First-principles data

According to HSE06, Ir3Rh3Pt2Al8 [#42] (Fmm2 order with 43% unlike pairs) (remark: doubtful: it includes the strain energy of another functional's geometry) has an energy relative to the Fmm2 order with 57% unlike pairs of -1.995 meV/atom.